Computed values

Crystal; Space group; System; Theory; Result; experimental value
ordered Si0.5Ge0.5; No. 44; -2.4% equibiaxial strain in (001), other strain components zero; WC; calculated band-gap energy 0.0 eV; Si0.5Ge0.5 (alloy, amorphous): optical gap = 1.45 eV (film, hydrogenated a-Si,Ge:H, about 50 at.% Ge, glow discharge, Tauc plot)
MgZnSSe; No. 9; -; PET-OMAD-S (machine-learned potential); ΔHf -1.0 eV atom⁻¹; -
YIn3GaN5; No. 160; -; PET-OMat-S (machine-learned potential); "G_Hill 45.56 GPa; Young's modulus E in the Hill approximation 121.3 GPa; c11 199.0 GPa; c12 83.83 GPa; c13 68.58 GPa; c33 237.5 GPa"; -
Ti3Mo2; No. 166; -; DFT (PBEsol); "(ρλ)_ab 10.18 10⁻¹⁶ Ω m²; ρλ along the c-axis 6.692 10⁻¹⁶ Ω m²; Voigt-Reuss-Hill Poisson ratio ν_VRH 0.343; vL (polycrystal) 5.831 km/s; transverse wave speed cT in a polycrystalline solid 2.851 km/s; Debye temperature derived from elastic moduli 380.7 K"; Ti0.6Mo0.4 (alloy, bcc (β), Im-3m): Debye temperature = 365 K (calorimetric, low-temperature specific heat)